Calculated properties

| Crystal | Symmetry | Case | Functional | Remark | Volume change per Sc atom relative to the pure host [Å3] |
|---|---|---|---|---|---|
| aluminum nitride | P63mc, #186 | ordered Sc-for-Al substitution (1 per 8 Al sites), wurtzite-type, modeled with an uncharged Al7ScN8 cell in space group P3m1 | r²SCAN | good to about 1 Å³ | 7.2 |